DFT (PBEsol) run on TiWAl2Sn2 (Cc) finished: mean nearest-neighbour (NN) distance of tin for a coordination number of 15 = 3.232 Å, mean nearest-neighbour (NN) distance of aluminum for a coordination number of 15 = 3.232 Å